Calculated properties

AlNbO4 (space group #63) by G0W0+BSE → lowest direct exciton binding energy 0.830 eV, 589 nm refractive index with excitonic contributions included 1.981
C4H6O2Se2 (space group #2) by PBEsol (remark: doubtful) → electron effective mass 4.84 m0
TiVO4 (space group #65) by PBEsol → net magnetization 0.17 μB per atom
TaPt6Pb (space group #38) by PET-OMat-S (machine-learned potential) → bulk modulus B0 183 GPa